Calculated properties

We ran r2SCAN meta-GGA on LaHgPb (P63/mmc) and found that its shear modulus is 29 GPa and its Young's modulus is 74 GPa.

When tetragonal magnesium germanium phosphide (I-42d) is calculated with r2SCAN, quasi-harmonic to first order, the thermal expansion along c at 300 K by r2SCAN is 0.3 10⁻⁶/K.

When orthorhombic Au2 Ca1 Mg3 (Pmc21) is calculated with r2SCAN meta-GGA, the formation energy is -0.6 eV per atom.

When tetragonal Ge1 O8 Zr3 (I-42m) is calculated with r2SCAN meta-GGA, the static dielectric constant is 23.